Simulation summary

Calculations on V_O + 2 H near the amorphous SiO2/amorphous InGaZnO4 interface, model 2 (1.8 Å into the a-SiO2 from interface 2) with r2SCAN (remark: one site in one model; one charge is only metastable; the same calculation in HSE06 missed its lab check) yield an Et − Ev (+2/+1), a-InGaZnO4 of 3.25 eV and an Et − Ev (+2/0), a-InGaZnO4 of 2.04 eV. Calculations on missing O atom with N added, near the boundary of amorphous Al2O3 on amorphous InGaZnO4 (1.6 Å into the a-InGaZnO4 from interface 2) with r2SCAN (remark: one site in one model; a metastable level in HSE06; the glass itself may hold the carrier; includes a wider rearrangement of the stack; the same calculation in HSE06 missed its lab check) yield an Et − Ev (+2/+1), a-InGaZnO4 of 0.66 eV.